DFT results

When the initial uptake of bis(2,4-dimethylpentadienyl)ruthenium with no inhibitor on clean ruthenium (0001) versus OH-terminated amorphous TiO2 (4.1 OH/nm²) (precursor at 10 Pa) is calculated with transition-state theory on rev-vdW-DF2//r2SCAN+rVV10 (no better than guessing on published processes) (remark: this method missed its lab check on sticking probabilities; first steps on ideal surfaces, not a film's selectivity; one patch of a glass that a learned potential made; this approach missed its lab check on selectivity; uptake on Ru(0001) may be too high), the log10 of the uptake rate on Ru(0001) over that on TiO2 (250 °C) is 3.9 and the log10 of the uptake rate on Ru(0001) over that on TiO2 (350 °C) is 3.5.